compound & symmetry & functional & theoretical band gap E$_{g}$ [eV] \\
\hline
Li$_{4}$Mo$_{3}$O$_{11}$ & C2 & HSE06 hybrid DFT & 5.47 \\